Task: estimate the r²SCAN+rVV10 result for Cl substituting for Si at the coincidence interface of B20 CoSi(001) with two sheets of graphene (substituting for Si 1.0 Å from the interface plane, one solute atom per 0.77 nm², matched at 4:15 surface cells, rotated by 15°, graphene strained by 0.8% and -3%) (remark: not checked against measurements; an idealized interface, with no sites tried inside the graphene; r2SCAN probably overstates its magnetism; may not be fully relaxed; the host has moments that may be an artifact; the interface was relaxed in a higher electronic state; the solute relaxes over 1 Å off that site).
Answer: solute binding energy relative to a substitutional site in bulk CoSi, negative if bound -3.74 eV